the first transition state in the aqueous cleavage of the Si-O bond of Si(OH)3-OSiH3 (a cluster model of SiO2) by HF2⁻ (4 further explicit waters, etchant at 1 mol/L, associative path; at this point: Si-F forms and H transfer) was studied in ωB97M-V/SMD//B3LYP-D4, where its Si(central)–O(leaving) Wiberg index equals 0.63, its IAO atomic charge at the Si centre equals 1.90 e, its IAO atomic charge on the departing O atom equals -1.04 e and its Wiberg bond index (WBI) for the incipient Si–F bond equals 0.23.
Within CCSD(T)//ωB97X-D3(BJ), the reaction CoHCl$_2$(g) → CoHCl(g) + Cl(g) (remark: not checked against measurements; spin-contaminated) is found to have a bond dissociation energy (BDE) at 0 K of 2.81 eV.
Within r²SCAN+rVV10, wurtzite GaN alloyed with Lu at 4.17% of the cation sites (σ = 0, single SQS configuration, Ga$_{46}$Lu$_2$N$_{48}$) is found to have a mean Born effective charge of Ga, ⊥ c of 2.64 e, a mean Z*$_{33}$ of Ga (3 ∥ c) of 2.77 e, a mean Born effective charge of Lu, ⊥ c of 2.81 e, a mean Z*$_{33}$ of Lu (3 ∥ c) of 3.11 e, a mean Born effective charge of N, ⊥ c of -2.65 e and a mean Z*$_{33}$ of N (3 ∥ c) of -2.79 e.
an isolated pair of neutral Ti and Co atoms (lowest electronic state found, relative to the separate atoms) was studied in scalar-relativistic r²SCAN (remark: not checked against measurements), where its pair interaction energy at an interatomic distance of 0.5 Å equals 1064.6 eV, its pair interaction energy at an interatomic distance of 0.6 Å equals 536.0 eV and its pair interaction energy at an interatomic distance of 0.7 Å equals 283.9 eV.
Within HSE06, Zn at the Ga position (Zn$_{Ga}$) in CuAu-ordered Ga$_{0.5}$Al$_{0.5}$As (No. 115) (chemically ordered alloy) (remark: may be too deep; not checked against measurements) is found to have a (0/-) level relative to the valence band maximum of 0.21 eV and a (0/-) level's depth below the conduction band minimum of 1.63 eV.
Within r2SCAN, the Al atom adsorbed on Al-terminated D022-Al$_3$V(101) (non-reconstructed surface, lowest-γ termination) (remark: not checked against measurements; uses lower magnetic states in which it wasn't relaxed; this ideal face wouldn't be stable in equilibrium) is found to have a Vineyard prefactor for hopping along [010] of 20 THz and an imaginary frequency of the transition state for diffusion along [010] (absolute value) of 2.4 THz.
An In atom (bonded to 4 O at 2.02 to 2.13 Å) in amorphous InGaZnO4 (cooled at 270 K/ps) (defect-free, quenched sample 1) was studied in LAK on r²SCAN geometries (remark: such values missed their lab check, which had only other elements; a learned potential made the glass), where its quadrupole coupling constant C_Q of ¹¹⁵In equals -200 MHz.
a polar o-phase (Pca21) HfO$_2$ (101) film with 12 layers of metal ions and vacuum on both sides (c-axis polarization, 36 Å² cell, 3 H$_2$O added to each surface, 1 H⁺ relocated from the positively poled to the negatively poled surface) was studied in r²SCAN+rVV10 (remark: not checked against measurements), where its average Bader charge per cation in cation layer 7 from the P+ surface equals 2.66 e, its average Bader charge per cation in cation layer 8 from the P+ surface equals 2.66 e, its average Bader charge per cation in cation layer 9 from the P+ surface equals 2.66 e, its average Bader charge per cation in cation layer 10 from the P+ surface equals 2.66 e, its average Bader charge per cation in cation layer 11 from the P+ surface equals 2.67 e and its average Bader charge per cation in cation layer 12 from the P+ surface equals 2.66 e.
the loss of F⁻ from SiF$_2$I on gas-phase electron attachment to leave neutral SiFI was studied in PBE0-D3(BJ)//ωB97X-D3(BJ) (remark: not checked against measurements), where its 0 K thermochemical threshold energy equals 1.44 eV.
The reaction [C4H9S]* + AlMe3 → Me* + [C4H9S]AlMe2 (AlMe3 = trimethylaluminium) at a full inhibitor layer of butanethiol (bound by BuSH → C4H9S* + ½ H2; 6.1 per nm²), less one molecule per cell, on bare Cu(111) slab (cell footprint 1.48 nm²) was studied in r²SCAN+rVV10, where its reacting Al-S distance at the transition state equals 3.13 Å, its reacting Al-C distance at the transition state equals 3.19 Å and its reacting C-Cu distance at the transition state equals 2.09 Å.
Within r²SCAN+rVV10, an M-phase (P21/c) ZrO$_2$ (111) film with 5 layers of metal ions and vacuum on both sides (zero adsorbate coverage) (remark: not checked against measurements; the k-mesh can miss a band edge) is found to have an ionization energy averaged over both surfaces of 7.11 eV, an electron affinity averaged over both surfaces of 2.88 eV and a calculated energy gap (counting any surface states) of 4.23 eV.
SiCl$_4$ adsorption on clean P4_2/mnm TiO$_2$(110) (coverage 0.87 per nm², reacted: split into SiCl3 (on O and Ti) and Cl (on Ti), 1 Si-Cl bond opened) was studied in rev-vdW-DF2//r²SCAN+rVV10 (remark: not checked against measurements; depends on the slab's thickness; other products may be lower), where its energy change on reactive adsorption of the gas-phase molecule (negative if exothermic) equals -1.77 eV.
Within transition-state theory on HSE06-D3(BJ)//r²SCAN+rVV10, the reaction O-H* + Mo(NtBu)2(NMe2)2 → O-Mo(NtBu)2(NMe2)* + HNMe2 (Mo(NtBu)2(NMe2)2 = bis(tert-butylimido)bis(dimethylamido)molybdenum) at a full inhibitor layer of (dimethylamino)trimethylsilane (bound by SiMe3(NMe2) + H* → SiC3H9* + C2H7N; 2.7 per nm²), less one molecule per cell, on amorphous Al$_2$O$_3$ with 7.2 OH per 100 Å² of surface (1.11 nm² supercell, gas pressure 10 Pa) (remark: not checked against measurements; a surface atom is drawn up, over an unknown barrier; from a constrained structure, not a true saddle; one patch of a glass that a learned potential made; the slab has a lower form; the true top may be higher; with estimated vibrations) is found to have a decadic logarithm of the reverse reaction rate constant, k in s⁻¹, at 250 °C of 8.4.
Within PBE0-D3(BJ)//ωB97X-D3(BJ), the gas-phase dissociative ionization e⁻ + GaMe(OH)2 → GaMe(OH)⁺ + OH + 2 e⁻ (remark: not checked against measurements) is found to have a 0 K thermochemical threshold energy of 11.04 eV.
HfO$_2$ (polar orthorhombic Pca2₁) doped with Ga on 18.8% of the cation sublattice and charge-balanced by vacancies on 4.69% of O sites (stress-free, single Hf$_{26}$Ga$_6$O$_{61}$ special quasirandom structure, lowest-barrier path found without constraints for polarization reversal in 32 formula units) was studied in r2SCAN (remark: not checked against measurements), where its polarisation switching barrier equals 80.0 meV per formula unit.
Within HSE06, an O vacancy holding one H (charge 0; as H on metal; the missing O was bonded to 2 Ga and 1 Zn; nearest metals Zn at 1.9 Å, Ga at 1.9 Å, Ga at 2.3 Å, Zn at 3.3 Å and Ga at 3.3 Å) in Ga-Zn-O in the amorphous phase (Ga:Zn at. ratio 1:1) (remark: not checked against measurements; a learned potential made the glass) is found to have an excess energy over the mean of the next higher and next lower charge states (positive means never the ground state) of 1.42 eV.
gaseous CoHCl (name: chlorohydridocobalt) was studied in r²SCAN-D4//ωB97X-D3(BJ) (remark: not checked against measurements), where its vertical ionization potential equals 10.14 eV, its adiabatic ionization energy (AIE) including structural rearrangement of the cation equals 8.80 eV, its vertical electron affinity equals 2.21 eV, its EA (adiabatic) equals 2.21 eV and its vertical detachment energy of the anion equals 2.26 eV.
Within r2SCAN, a defect pair of a Ga-site vacancy and F at the O position (V$_{Ga}$–F$_{O}$) in beta-Ga$_2$O$_3$ (lowest-energy configuration for each charge state) (remark: not checked against measurements) is found to have a relaxation volume in charge state 0 of -2.0 Å3.
Within r²SCAN+rVV10, the reaction HfCp2Cl2 → Hf(C5H5)2Cl* + Cl* (HfCp2Cl2 = dichlorobis(cyclopentadienyl)hafnium) at a full inhibitor layer of acetylacetone (enol) (bound by Hacac → C5H7O2* + ½ H2; 2.5 per nm²) on bare Ru(0001) slab (cell footprint 1.57 nm²) (remark: not checked against measurements; other bonds change too; the inhibitors move aside, over an unknown barrier) is found to have an E(adsorbed products) − E(separated reactants) of -0.51 eV.
copper interstitial in amorphous Ge$_2$As$_3$Se$_5$ (q = +1, average of the lowest-energy sites of the cells) was studied in r2SCAN (remark: a learned potential made the glass; the guest binds to a flaw of the glass in some cells), where its atoms-in-molecules (AIM) charge on Cu equals 0.40 e and its total magnetisation equals 0 Bohr magnetons.
Within B2GP-PLYP-D3(BJ)//ωB97X-D3(BJ), the gas-phase dissociation Ge(OH)(dmamp) → Ge(OH) + dmamp (dmamp: 1-dimethylamino-2-methyl-2-propoxo) (remark: not checked against measurements) is found to have a bond dissociation energy (BDE) at 0 K of 4.71 eV.
wurtzite ZnO alloyed with Mg at 16.7% of the cation sites (single-domain (0001) epitaxial film, +3% biaxial strain, alloy modeled by one Zn$_{40}$Mg$_8$O$_{48}$ SQS) was studied in r2SCAN (remark: not checked against measurements), where its elastic modulus C11 equals 196 GPa, its elastic modulus C12 equals 108 GPa, its elastic modulus C13 equals 101 GPa, its elastic modulus C33 equals 142 GPa and its elastic modulus C44 equals 48 GPa.
Within RPBE//rev-vdW-DF2, the reaction CH$_2$C(CH$_2$)N* → CH$_2$CN* + CH$_2$* on Ni-terminated δ-Ni$_2$Si(100) (axes b < a < c) (remark: not checked against measurements) is found to have an energy of reaction with all species adsorbed separately of 0.22 eV.
A C atom (in C6H16NSi; bonded to 3 H and C; one of 4 alike) of reacted SiH3(NiPr2) (split into C6H16NSi (on Co and Si) and H (on Co and Si)) on clean CoSi$_2$(111) surface with Si–Co–Si trilayer termination (surface coverage 0.91 nm⁻²) was studied in r²SCAN ΔSCF on r²SCAN+rVV10 geometries (remark: not checked against measurements; other products may be lower), where its C 1s core-level shift relative to C bonded to 3 H and one C in gas-phase SiH$_3$(NiPr$_2$) after adding the work function of the adsorbate-free surface equals -0.71 eV, its C 1s XPS shift, initial-state part (ref. C bonded to 3 H and 1 C in SiH$_3$(NiPr$_2$) gas, Φ of adsorbate-free surface added) equals 1.20 eV and its core-hole relaxation part of the work-function-corrected ΔE$_B$(C 1s) w.r.t. C attached to 3 H and C in gas-phase SiH$_3$(NiPr$_2$) (adsorbate-free surface's φ added) equals -1.91 eV.